Benchmark for Na2Pd3O4 (Immm)

Density
- lab: 6.5 g/cm³ (orthorhombic, X-ray density, X-ray diffraction)
- lab: 6.49 g/cm³ (orthorhombic, X-ray density, X-ray diffraction)
- calculated, r2SCAN: 6.49 g/cm³
- calculated, r²SCAN+rVV10: 6.59 g/cm³
- calculated, HSE06: 6.489 g/cm³